{"compound": "alpha-Al2O3", "space_group": "R-3c, No. 167", "system": "pair made of H at an interstitial site and Mg on the Al site (H_{i}–Mg_{Al}), charge +2, spin 1, about C1 symmetry, nucleus: O with 4 Al at 1.87 to 2.02 Å, 2.48 Å from the atom with the most spin", "method": "PBEsol on HSE06 geometries", "isotropic ¹⁷O hyperfine coupling a [MHz]": -6.26, "axial ¹⁷O hyperfine coupling b (A∥ = a + 2b) [MHz]": -13.7, "quadrupole coupling eQVzz/h of ¹⁷O [MHz]": -1.26, "net spin on the atom (in its Voronoi cell) [electrons]": 0.168}
{"compound": "m-HfO2", "system": "pair made of an O vacancy defect and an O vacancy defect (VO–VO), charge -3, spin 1/2, on the O site with 4 Hf at a mean 2.20 Å and the O site with 4 Hf at a mean 2.20 Å, about Ci symmetry, nucleus: O with 4 Hf at 2.12 to 2.28 Å, 2.28 Å from the atom with the most spin, mean of 2 alike", "method": "HSE06", "isotropic ¹⁷O hyperfine coupling a [MHz]": -3.78, "axial ¹⁷O hyperfine coupling b (A∥ = a + 2b) [MHz]": -1.99, "quadrupole coupling eQVzz/h of ¹⁷O [MHz]": 0.52, "field-gradient asymmetry η": 0.67, "net spin on the atom (in its Voronoi cell) [electrons]": 0.028, "net p spin on the atom (in its PAW sphere) [electrons]": 0.005}